DFT-HSE06 gives Hf-site In near the a-HfO₂/a-In₃GaZn₂O₈ interface (5.7 Å into the amorphous HfO2 from interface 1, at a site bonded to 6 O) (remark: one site in one model; one charge is only metastable; the glass itself may hold the carrier; this method missed its lab check) a (0/-1) charge transition level above the VBM of amorphous In₃GaZn₂O₈ of -0.25 eV, an E_CBM(a-In₃GaZn₂O₈) − ε(0/-1) of 2.51 eV, a (0/-1) charge transition level above the VBM of amorphous HfO₂ of 0.22 eV and an E_CBM(a-HfO₂) − ε(0/-1) of 5.33 eV.

DFT-r2SCAN gives O_i near the a-Al₂O₃/a-In₃GaZn₂O₈ interface (1.4 Å into the amorphous Al2O3 from interface 2, bonded to 1 Al + 2 O at charge +2, bonded to 3 Al + 1 In at charge -2) (remark: one site in one model; one charge is only metastable; the glass itself may hold the carrier; the same calculation in HSE06 missed its lab check) a (+1/0) charge transition level above the VBM of amorphous In₃GaZn₂O₈ of -0.70 eV.